With PBE, we obtain for Zn2SnGeN4 (Pc, monoclinic) a mean separation ⟨d⟩ between zinc and its 4 closest neighbors of 2.074 Å.
Calculations on neutral Sb on the Te site (SbTe) (next to 3 Bi and 3 Sb) in a sheet of BiSbTe3 (supercell of 20 atoms) with PBEsol yield an electron work function of 5.0 eV.
Calculations on GeSiO4 (I4_1md, tetragonal) with MACE-MPA-0 (machine-learned potential) yield a formation enthalpy of -2.3 eV/atom.
With r2SCAN+rVV10, we obtain for LaY3O6(11-20) (P3m1, trigonal) (3.7 Å thin film) an ionization potential of 4.7 eV.